Compound; Symmetry; Case; Method; Theoretical lowest direct band-gap energy E_dir [eV]
Br2IRb; R-3m; keeping the KIBr2 lattice; WC; 2.004